When the reaction [C4H9O3P]H* + MoOCl4 → [C4H9O3P]MoOCl3* + HCl at a full inhibitor layer of butylphosphonic acid (bound by BuPO3H2 + OH* → PC4H10O3* + H2O; 3.4 per nm²), less one molecule per cell, on amorphous SiO2 with 4.1×10¹⁴ OH/cm² (10 Pa gas pressure, 1.45 nm² cell) is calculated with transition-state theory on r2SCAN+rVV10 (remark: not checked against measurements; from a constrained structure, not a true saddle; one patch of a glass that a learned potential made; the products lie above the transition state; the slab has a lower form; with estimated vibrations), the Arrhenius activation energy of the reaction from the adsorbed state at 400 °C is 1.27 eV, the log10 of the attempt frequency for reaction from the adsorbed state in s⁻¹ at 400 °C is 13.2, the log10[k(400 °C)/s⁻¹] for the adsorbed precursor state reacting is 3.7 and the log10 of the reactive sticking coefficient at 400 °C is -6.7.